monoclinic HfO2(001) on amorphous SiO2, Hf atom (bonded to 2 H at 2.02 Å and 6 O at 2.10 to 2.40 Å; bonded to the added H; 1.4 Å into the monoclinic HfO2 from the interface) at an O vacancy with added 2 H (charge 0; 1.2 Å into the monoclinic HfO2 from the interface) in a stack
functional: DFT-HSE06
remark: one small model of the interface
ground-state IAO charge of Hf: 1.49 e

(100)-oriented orthorhombic Hf0.5Zr0.5O2 on amorphous SiO2, Hf atom (bonded to 6 O at 1.95 to 2.39 Å and 1 H at 1.97 Å; bonded to the added H; 1.4 Å into the orthorhombic Hf0.5Zr0.5O2 from the interface) at interstitial H (charge -1; 1.1 Å into the orthorhombic Hf0.5Zr0.5O2 from the interface) in a stack
functional: DFT-HSE06
remark: one small model of the interface; the alloy is an ordered stand-in
ground-state IAO charge of Hf: 1.47 e

a-HfO2/a-Al2O3 stack, Hf atom (bonded to 6 O at 2.04 to 2.24 Å; 2.3 Å from the defect's centre; 3.7 Å into the amorphous HfO2 from the interface) at an O vacancy (charge +1; spin moment 1 μB; 4.1 Å into the amorphous HfO2 from the interface) in a stack
functional: DFT-HSE06
remark: one small model of the interface; includes a wider rearrangement of the stack
ground-state IAO charge of Hf: 1.42 e